Q: What does r2SCAN+rVV10 shifted to the HSE06 gap give for RbK2Au3P2 [R-3m]?
A: The calculated optical absorption onset relative to E_g is 0.03 eV, the direct absorption onset at α = 10 μm⁻¹ is 2.15 eV, the absorption coefficient at 589 nm from direct transitions is 8.3 per μm and the theoretical maximum power conversion efficiency of a 0.5 μm thick solar cell from direct absorption is 28.4 %.

Task: estimate the r2SCAN shifted to the HSE06 gap + spin-orbit coupling result for NaBiMgS3 [P21/m].
Answer: calculated optical absorption onset relative to E_g 0.08 eV, direct absorption onset at α = 10 μm⁻¹ 2.25 eV, absorption coefficient at 589 nm from direct transitions 5.9 per μm and theoretical maximum power conversion efficiency of a 0.5 μm thick solar cell from direct absorption 26.3 %

Task: estimate the r2SCAN+rVV10 shifted to the HSE06 gap result for TaWTeSe3 [Pm].
Answer: calculated optical absorption onset relative to E_g 0.17 eV, direct absorption onset at α = 10 μm⁻¹ 0.64 eV, absorption coefficient at 589 nm from direct transitions 9.4 per μm and theoretical maximum power conversion efficiency of a 0.5 μm thick solar cell from direct absorption 12.1 %

Task: estimate the r2SCAN shifted to the HSE06 gap result for Sr₂CuAgAs₂ [P6̄m2].
Answer: calculated optical absorption onset relative to E_g 0.02 eV, direct absorption onset at α = 10 μm⁻¹ 1.68 eV, absorption coefficient at 589 nm from direct transitions 12 per μm and theoretical maximum power conversion efficiency of a 0.5 μm thick solar cell from direct absorption 17.2 %

Task: estimate the r2SCAN shifted to the HSE06 gap result for Ag₆Si₂O₇ [C2/m].
Answer: calculated optical absorption onset relative to E_g 0.52 eV, direct absorption onset at α = 10 μm⁻¹ 3.29 eV, absorption coefficient at 589 nm from direct transitions 1.5 per μm and theoretical maximum power conversion efficiency of a 0.5 μm thick solar cell from direct absorption 16.3 %

Q: What does r2SCAN+rVV10 shifted to the HSE06 gap give for RbCeHgTe₃ [Cmcm]?
A: The calculated optical absorption onset relative to E_g is 0.71 eV, the direct absorption onset at α = 10 μm⁻¹ is 3.04 eV, the absorption coefficient at 589 nm from direct transitions is 0.39 per μm and the theoretical maximum power conversion efficiency of a 0.5 μm thick solar cell from direct absorption is 9.8 %.

Q: What does r2SCAN shifted to the HSE06 gap give for La₂NpN₄ [Pbam]?
A: The calculated optical absorption onset relative to E_g is 0.67 eV, the direct absorption onset at α = 10 μm⁻¹ is 2.93 eV, the absorption coefficient at 589 nm from direct transitions is 0.00 per μm and the theoretical maximum power conversion efficiency of a 0.5 μm thick solar cell from direct absorption is 9.1 %.

Q: What does r2SCAN+rVV10 shifted to the HSE06 gap give for kermesite (Sb₂OS₂)?
A: The calculated optical absorption onset relative to E_g is 0.32 eV, the direct absorption onset at α = 10 μm⁻¹ is 3.04 eV, the absorption coefficient at 589 nm from direct transitions is 0.51 per μm and the theoretical maximum power conversion efficiency of a 0.5 μm thick solar cell from direct absorption is 17.8 %.

Q: What does r2SCAN shifted to the HSE06 gap give for TlRe6Se8Cl3 [P-1]?
A: The calculated optical absorption onset relative to E_g is 0.04 eV, the direct absorption onset at α = 10 μm⁻¹ is 2.46 eV, the absorption coefficient at 589 nm from direct transitions is 0.00 per μm and the theoretical maximum power conversion efficiency of a 0.5 μm thick solar cell from direct absorption is 17.6 %.

Q: What does r2SCAN+rVV10 shifted to the HSE06 gap give for AmS₂Cl₂ [C2/m]?
A: The calculated optical absorption onset relative to E_g is 0.02 eV, the direct absorption onset at α = 10 μm⁻¹ is 0.85 eV, the absorption coefficient at 589 nm from direct transitions is 16 per μm and the theoretical maximum power conversion efficiency of a 0.5 μm thick solar cell from direct absorption is 23.8 %.

Q: What does r2SCAN+rVV10 shifted to the HSE06 gap give for FeTiTe₃ [P2₁/m]?
A: The calculated optical absorption onset relative to E_g is 0.14 eV, the direct absorption onset at α = 10 μm⁻¹ is 1.03 eV, the absorption coefficient at 589 nm from direct transitions is 48 per μm and the theoretical maximum power conversion efficiency of a 0.5 μm thick solar cell from direct absorption is 15.5 %.

Q: What does r2SCAN+rVV10 shifted to the HSE06 gap give for Cs2SnTeS2 [C2/m]?
A: The calculated optical absorption onset relative to E_g is 0.33 eV, the direct absorption onset at α = 10 μm⁻¹ is 3.12 eV, the absorption coefficient at 589 nm from direct transitions is 0.00 per μm and the theoretical maximum power conversion efficiency of a 0.5 μm thick solar cell from direct absorption is 5.8 %.

Task: estimate the r2SCAN shifted to the HSE06 gap result for LiMgIrO₄ [Imma].
Answer: calculated optical absorption onset relative to E_g 0.36 eV, direct absorption onset at α = 10 μm⁻¹ 2.66 eV, absorption coefficient at 589 nm from direct transitions 0.00 per μm and theoretical maximum power conversion efficiency of a 0.5 μm thick solar cell from direct absorption 13.6 %

Task: estimate the r2SCAN shifted to the HSE06 gap result for CaLa₂NbO₆ [R3̄].
Answer: calculated optical absorption onset relative to E_g 0.33 eV, direct absorption onset at α = 10 μm⁻¹ 2.13 eV, absorption coefficient at 589 nm from direct transitions 4.2 per μm and theoretical maximum power conversion efficiency of a 0.5 μm thick solar cell from direct absorption 10.1 %

Q: What does r2SCAN+rVV10 shifted to the HSE06 gap give for CaSn2Se3 [Immm]?
A: The calculated optical absorption onset relative to E_g is 0.24 eV, the direct absorption onset at α = 10 μm⁻¹ is 1.36 eV, the absorption coefficient at 589 nm from direct transitions is 31 per μm and the theoretical maximum power conversion efficiency of a 0.5 μm thick solar cell from direct absorption is 20.9 %.

Task: estimate the r2SCAN+U+rVV10 shifted to the HSE06 gap result for Rb2MnCl4F2 [I4/mmm].
Answer: calculated optical absorption onset relative to E_g 0.18 eV, direct absorption onset at α = 10 μm⁻¹ 2.78 eV, absorption coefficient at 589 nm from direct transitions 0.00 per μm and theoretical maximum power conversion efficiency of a 0.5 μm thick solar cell from direct absorption 13.8 %